First-principles data

According to HSE06 hybrid DFT, Rb$_{2}$Ge$_{2}$Se$_{5}$ (space group P2$_{1}$/c, monoclinic) (lattice fixed to that of K$_{2}$Ge$_{2}$Se$_{5}$) has a theoretical band gap of 2.95 eV.

At the HSEsol level, VMoS4 (space group C2/m) shows a theoretical band gap of 0.00 eV.

At the DFT (PBEsol) level, Mg$_{2}$VO$_{3}$ (space group Immm, orthorhombic) (-1% uniaxial deformation along [010]) shows a theoretical band gap of 1.09 eV.

According to TM, TaAu$_{6}$Sb (space group P4/mmm, tetragonal) (lattice fixed to that of TaPd$_{6}$Sb) has a theoretical band gap of 0.00 eV.

At the HSE06 hybrid DFT level, CsK$_{2}$AsO$_{4}$ (space group I-42m, tetragonal) (+0.5% uniaxial deformation along [110]) shows a theoretical band gap of 5.21 eV.

At the DFT-LDA level, Ta$_{2}$SnO$_{6}$ (space group C2/c, monoclinic) (under 5 GPa pressure) shows a theoretical band gap of 2.08 eV.

At the HISS level, CoSn$_{4}$ (space group P4/nbm, tetragonal) (+0.5% (001) biaxial strain) shows a theoretical band gap of 0.00 eV.

Experimentally, unstrained Mg2Si (cubic, Fm-3m) has a band gap of 0.77 eV. According to GW (G₀W₀@PBE), magnesium silicide (space group Fm-3m, cubic) (+1.6% uniaxial deformation along [111]) has a theoretical band gap of 0.55 eV.